Calculations on Ag at an interstitial site in Ta₂N (space group P3̄1m) with RPBE on r2SCAN geometries (remark: not checked against measurements) yield a solution energy of Ag relative to bulk Ag of 7.72 eV.
With optB86b-vdW on r2SCAN geometries, we obtain for Au substituting for Si in MoSi₂ (space group I4/mmm) (rich conditions defined by equilibrium with the elemental solids or by vacancy formation energies falling to zero, other intermetallic or compound phases disregarded) (remark: not checked against measurements; may not be converged with the cell's size) a defect formation energy of dissolved Au, Mo-rich chemical potentials, bulk Au reference of 1.86 eV and a defect formation energy of dissolved Au, Si-rich chemical potentials, bulk Au reference of 2.55 eV.